Calculated properties

Formula; Method; Remark; r(Ta···N) of the scissile bond in the transition structure [angstrom]; net charge on the adsorbate at the saddle point (Bader partitioning) [e]; Zero-point energy contribution to the forward activation barrier [eV]
dissociation of adsorbed Ta(CH₃)(NH)Cl to adsorbed Ta(CH₃)Cl and NH on N-terminated ε-TaN(101̄1); rev-vdW-DF2; the saddle has no imaginary mode on a rigid slab; 3.21; -0.52; 0.01